Na2HgSnS4 in I-4, bands: hse06, direction: fastest, kelvin: 300, field: 100, length: 50, screening: 0.0439 | ensemble Monte Carlo (on r²SCAN's valleys corrected by HSE06, with an input set by hand) (remark: with an input chosen by hand) | peak electron drift velocity 1.15 10⁷ cm/s | field required for 90% of maximum electron velocity 45 kV/cm | drift velocity of electrons in an electric field of 100 kV/cm 1.04 10⁷ cm/s | ensemble-averaged electron energy at a field strength of 100 kV/cm 0.406 eV | mean electron velocity over the first 50 nm of travel (E = 100 kV/cm) 1.53 10⁷ cm/s | longitudinal electron mobility (∥ E, Monte Carlo) 310 cm²/(V s)
MgP₂Sn in P4̄m2, bands: hse06, direction: fastest, kelvin: 300, field: 20, length: 50 | ensemble Monte Carlo (on r²SCAN's valleys corrected by HSE06) | peak electron drift velocity 1.61 10⁷ cm/s | field required for 90% of maximum electron velocity 19 kV/cm | electron drift velocity reduction from E_peak to 2E_peak 15 % | drift velocity of electrons in an electric field of 20 kV/cm 1.47 10⁷ cm/s | ensemble-averaged electron energy at a field strength of 20 kV/cm 0.116 eV | mean electron velocity over the first 50 nm of travel (E = 20 kV/cm) 1.32 10⁷ cm/s